Simulation summary

- NbAl3 on 3C-SiC(110): r²SCAN interfacial energy γ 2.72 J m⁻²
- RhGa contact to silicon(110): r²SCAN interfacial energy γ 0.15 J m⁻²
- YGa contact to silicon(111): r²SCAN interfacial energy γ 0.46 J m⁻²
- ZrIr3 contact to gallium antimonide (001): r²SCAN interfacial energy γ 0.90 J m⁻²